Q: What does DFT-PBEsol give for Cs3Cl2Br (space group P-3m1)?
A: The cell volume per atom is 42.8 Å^3/atom.

Q: What does r²SCAN+rVV10 give for a Co dopant on a Fe site (CoFe) in PtIr2Fe (space group I-4m2) (1 in 8)?
A: The mean density of states in a window of roughly ±0.4 eV centred on EF is 0.777 states/eV per atom, the spin polarization near EF is -8.30 %, the M_tot per cell is 28.69 μ_B and the largest single-site spin moment (m_max) is 3.366 μ_B.

Task: estimate the DFT (r2SCAN) result for the (1 1 0) surface of AlRu2Sc3 (space group P4/mmm) (4.6 Å film).
Answer: E_vac − EF 4.03 eV

Task: estimate the hybrid DFT (HSE06) result for Zr2TiNb2N5 (space group I4mm).
Answer: mean density of states in a window of roughly ±0.4 eV centred on EF 0.338 states/eV per atom

Q: What does rVV10 give for a nanosheet of ZrS2Br2 (space group P-1) (2 layers)?
A: The valence band maximum below the vacuum level is 6.21 eV.

Task: estimate the DFT-PBEsol result for a (001) film of Sc3Se (about 8 Å thick).
Answer: E_vac − EF 3.24 eV

Q: What does DFT (r2SCAN) give for a Cd dopant on an Al site (CdAl) in Al4CuPd2 (space group P4/mmm) (1 in 16)?
A: The unit-cell edge length a is 4.231 Å, the unit-cell parameter c is 5.992 Å, the average nearest-neighbor distance at the 12-coordinate dopant site is 2.853 Å and the volume change per atom is 1.417 %.

Task: estimate the WC result for a (110)-oriented film of AgNbZr2 (about 7 Å thick).
Answer: mean density of states in a window of roughly ±0.2 eV centred on EF 1.407 states/eV per atom

Q: What does DFT (r2SCAN) give for CsGaSe2 (space group C2/c)?
A: The calculated min. direct gap is 3.079 eV.

Task: estimate the DFT (r2SCAN) result for a Bi dopant on a W site (BiW) in Mo4WNb3 (space group P4/mmm) (1 in 4).
Answer: unit-cell edge length a 3.225 Å, unit-cell parameter c 12.84 Å, average nearest-neighbor distance at the 8-coordinate dopant site 2.837 Å and volume change per atom 1.457 %

Task: estimate the hybrid DFT (HSE06) result for a Co dopant on a Fe site (CoFe) in Fe2LaKO6 (space group P4/mmm) (1 in 8) (remark: doubtful: it includes the strain energy of another functional's geometry).
Answer: substitutional energy 1.51 eV

Q: What does DFT (LDA) give for the (11-20) surface of HfBe2 (space group P6/mmm) (11.3 Å film)?
A: The mean density of states in a window of roughly ±0.2 eV centred on EF is 0.911 states/eV per atom.